{"formula": "monoclinic ZrO2", "sg": "P21/c", "case": "C on O's site next to Ga on Zr's site, charge +2, at a 3-fold site of O, C1 symmetry, local vibrational mode: the 2nd highest of 2, mainly a stretch of O-C", "xc": "RPBE at r²SCAN's lattice", "remark": "its lab check passed, but had no case like this", "harmonic vibrational wavenumber [cm^-1]": 1161}
{"formula": "monolayer MoSe₂ with an adsorbed Ta_2 cluster", "case": "unreacted with the surface", "xc": "rev-vdW-DF2", "remark": "the same calculation in r2SCAN+rVV10 missed its lab check; rests on an intact structure that is metastable against reacting with the surface; the flat form isn't level", "total energy difference, heaped or upright configuration minus flat-lying configuration [eV]": 1.04}
{"formula": "hydroxylated (0001) surface of α-Al₂O₃ with a bridging OH density of 15.3 nm⁻²", "case": "C atom (in C10H14IrO4; bonded to H and 2 C; C-C 1.40 to 1.42 Å) of the adsorbed product of the step O-H* + Ir(acac)3 → O-Ir(acac)2* + Hacac, surface coverage 0.73 nm⁻²", "xc": "r²SCAN ΔSCF on r²SCAN+rVV10 geometries", "remark": "its lab check passed, but had no case like this; the product may have lower forms", "C 1s core-level binding energy (CLBE, from the surface's pre-adsorption vacuum level, aligned to one measured peak) [eV]": 287.61}
{"formula": "SiO₂ on Si₀.₅Ge₀.₅(001) pseudomorphic to Si", "case": "Si atom (bonded to 1 H at 1.67 Å, 1 O at 1.70 Å, 2 Si at 2.31 to 2.32 Å and 1 Ge at 2.36 Å; bonded to the added H; 2.5 Å into the Si0.5Ge0.5 from the interface) at interstitial H (charge -1; 3.3 Å into the Si0.5Ge0.5 from the interface) in a stack", "xc": "HSE06 hybrid DFT", "remark": "one small model of the interface; the alloy is an ordered stand-in", "IAO partial charge on Si in the ground state [e]": 0.41}
{"formula": "amorphous In-Zn oxide (In:Zn = 1:1)", "case": "In atom (bonded to 6 O; 3.52 Å from the defect) at interstitial H (charge -1; as H on metal; nearest metals Zn at 1.7 Å, Zn at 1.7 Å, Zn at 2.1 Å, In at 3.4 Å and Zn at 3.5 Å)", "xc": "LAK on r²SCAN geometries", "remark": "such values missed their lab check, which had only other elements; a learned potential made the glass; usually not the lowest form at this charge; includes a lasting rearrangement of the glass", "C_Q (e²qQ/h) of ¹¹⁵In [MHz]": 242}
{"formula": "reaction Rh(C2H4)2(Cp)* → Rh(C2H4)2* + (Cp)* on Rh(111) precovered with 7.6 CO per nm²", "case": "in-plane cell area 1.57 nm²", "xc": "rev-vdW-DF2", "remark": "this method missed its lab check on clean surfaces' barriers; any barrier to entering the layer is left out; DFT didn't follow the whole path", "apparent activation energy relative to the gas-phase reactant [eV]": -1.50}
{"formula": "amorphous Ga2O3", "case": "O atom (bonded to 4 Ga; to 3 Ga without the defect; 3.07 Å from the defect) at an O vacancy with one H 2.5 Å away (charge -1; as H on metal; the missing O was bonded to 3 Ga; the metals nearest to the vacant site are Ga at 1.1 Å, Ga at 1.6 Å, Ga at 2.5 Å, Ga at 3.1 Å and Ga at 3.4 Å)", "xc": "HSE06 on r²SCAN geometries", "remark": "such values missed their lab check; a learned potential made the glass; metals trap two of the electrons", "oxygen-17 quadrupolar coupling C_Q [MHz]": -2.36}
{"formula": "perovskite-phase PbTiO₃", "case": "Cm phase under 0% (111) epitaxial strain", "xc": "HSE06 on r²SCAN+rVV10 geometries", "remark": "not checked against measurements", "calculated energy band gap [eV]": 2.91}
{"formula": "interstitial H near the interface of orthorhombic Hf0.5Zr0.5O2(100) on amorphous Al2O3", "case": "2.1 Å into the amorphous Al2O3 from interface 2, bonded to 1 O at charge +1, bonded to 1 Al at charge -1", "xc": "HSE06 hybrid DFT", "remark": "one site in one model", "net spin magnetic moment in charge state 0 [μB]": 1, "IAO charge of the H atom, charge state 0 [e]": 0.06, "Hirshfeld spin on the main spin-bearing atom, H, q = 0 [μB]": 0.48}
{"formula": "amorphous In-Ga-Zn oxide (In:Ga:Zn = 2:1:3)", "case": "O atom (neighbours Zn at 1.94 Å (which has 4 O), Zn at 1.97 Å (4 O), In at 2.08 Å (5 O), Zn at 2.47 Å (5 O); 3.86 Å from the defect) at an O vacancy (charge +2; the missing O was bonded to 1 In and 3 Zn; nearest metals Zn at 1.9 Å, Zn at 2.1 Å, In at 2.5 Å, Zn at 2.6 Å and Zn at 3.1 Å)", "xc": "HSE06 on r²SCAN geometries", "remark": "such values missed their lab check; a learned potential made the glass", "oxygen-17 quadrupolar coupling C_Q [MHz]": 4.61, "quadrupole asymmetry parameter η": 0.70}
{"formula": "a-InGaZnO (In:Ga:Zn = 1:3:2)", "case": "Ga atom (bonded to 4 O; 3.93 Å from the defect) at an O vacancy with one H 3.6 Å away (charge -1; as H on metal; the missing O was bonded to 1 Ga and 3 Zn; the metals nearest to the vacant site are Zn at 1.2 Å, Ga at 1.6 Å, Zn at 2.4 Å, Ga at 3.0 Å and Ga at 3.5 Å)", "xc": "r2SCAN meta-GGA", "remark": "such values missed their lab check; a learned potential made the glass; metals trap two of the electrons, and in HSE06 such forms are almost never as stable as charge +1", "NQCC C_Q for Ga-71 [MHz]": 14.1, "quadrupole asymmetry parameter η": 0.82}
{"formula": "aqueous cleavage of the Si-O bond of Si(OH)3-OB(OH)3⁻ (a cluster model of borosilicate glass) by H3PO4 with H3O⁺", "case": "microsolvated by 3 additional H2O, c(preassociated etchant) = 1 mol/L, associative path", "xc": "PBE0-D3(BJ)/SMD//B3LYP-D4", "remark": "this method missed its lab check; the change with temperature is unreliable", "log10 of the pseudo-first-order Eyring rate constant per bond in s⁻¹ at 80 °C and 1 mol/L preassociated etchant": 3.6, "log10 of the pseudo-first-order Eyring rate constant per bond in s⁻¹ at 160 °C and 1 mol/L preassociated etchant": 5.2}
{"formula": "aluminium nitride", "case": "Li-on-Al substitution paired with a B-on-Al substitution (Li_Al–B_Al), charge -2, atom: N with 1 B at 1.54 Å, 2 Al at 1.86 to 1.87 Å and 1 Li at 2.12 Å, 1.5 Å from the defect", "xc": "HSE06 ΔSCF on r²SCAN geometries", "remark": "such values missed their lab check", "binding-energy shift of the N 1s photoemission peak from its position in the defect-free material [eV]": -1.68}
{"formula": "an O vacancy with added H near the interface of amorphous La2O3 on amorphous SiO2", "case": "6.1 Å into the amorphous La2O3 from interface 1", "xc": "HSE06 hybrid DFT", "remark": "one site in one model; a nearby site is lower; a lower state of another sort isn't counted; a lower structure may be missing; the passivant doesn't stay bonded at the defect; its depth differs with its charge; not checked against measurements", "E_b (positive if bound) vs. interstitial H 5.5 Å into amorphous La₂O₃, E_F at the valence band maximum of amorphous La₂O₃ [eV]": 0.08}
{"formula": "reaction HCOOH* → HCO* + OH* on Ru(0001) precovered with 1.3 dmbd per nm²", "case": "1.59 nm² cell, dmbd: 2,3-dimethylbutadiene", "xc": "harmonic transition-state theory on r²SCAN+rVV10//rev-vdW-DF2", "remark": "the same calculation in rev-vdW-DF2 missed its lab check on clean surfaces' barriers; an adsorbed state may be short-lived", "300 °C reverse rate constant per site at unit coverages, log10(k/s⁻¹)": 6.6}
{"formula": "wurtzite ZnO", "sg": "P63mc", "case": "interstitial N, charge 0, spin 1/2, about Cs symmetry, nucleus: O with 1 N at 1.36 Å and 2 Zn at 1.97 Å, 1.36 Å from the atom with the most spin", "xc": "HSE06 hybrid DFT", "principal component of A(¹⁷O) with the smallest absolute value [MHz]": 13.0, "¹⁷O A-tensor eigenvalue of intermediate magnitude [MHz]": 15.6, "principal component of A(¹⁷O) with the largest absolute value [MHz]": -88.7, "core contribution to the ¹⁷O Fermi contact term [MHz]": 26.4}